{"formula": "Mo2MgO4", "sg": "Fd-3m, cubic", "xc": "DFT (r2SCAN)", "formation energy [eV per atom]": -2.07}
{"formula": "Sn2Mg2As3P", "sg": "C2, monoclinic", "xc": "hybrid DFT (HSE06)", "formation energy [eV per atom]": -0.38}
{"formula": "NbTi5C5", "sg": "Cm, monoclinic", "xc": "DFT (r2SCAN)", "formation energy [eV per atom]": -0.96}
{"formula": "Ag3Cs3As2", "sg": "R-3m, rhombohedral", "xc": "r²SCAN+rVV10", "formation energy [eV per atom]": -0.44}
{"formula": "LaAg10Zn2", "sg": "C2/m", "xc": "DFT (r2SCAN)", "formation energy [eV per atom]": -0.12}
{"formula": "Zn3HgO4", "sg": "Pmn21, orthorhombic", "xc": "r²SCANh", "formation energy [eV per atom]": -1.29}
{"formula": "CdAg2SiS4", "sg": "Pc, monoclinic", "xc": "r²SCAN+rVV10", "formation energy [eV per atom]": -0.57}
{"formula": "SrHfB2O6", "sg": "R-3, rhombohedral", "xc": "PBE0", "formation energy [eV per atom]": -3.09}